First-principles data

| compound | system | functional | remark | (+1/0) charge transition level above the a-La2O3 VBM [eV] | thermodynamic transition level (+1/0), energy below the conduction band minimum of amorphous La2O3 [eV] | (+1/0) charge transition level above the a-SiO2 VBM [eV] | thermodynamic transition level (+1/0), energy below the conduction band minimum of amorphous SiO2 [eV] |
|---|---|---|---|---|---|---|---|
| O vacancy in the vicinity of the a-SiO2/a-La2O3 interface | a-La2O3 side, 0.8 Å from interface 2, local coordination 3 La + 1 Si | HSE06 | one site in one model; the defect moves or rebonds away from this site; not converged with the cell's size; this method missed its lab check | 2.25 | 2.47 | 4.41 | 3.07 |